First-principles data

## monoclinic SiGe5N8 (space group Pm), +1.5% (010) biaxial strain
BLYP results
remark: doubtful
directionally averaged hole effective mass (harmonic mean): 3.101 m₀

## hexagonal TiSi2C3 (space group P63mc)
GLLB-SC results
electron effective mass: 0.88 m₀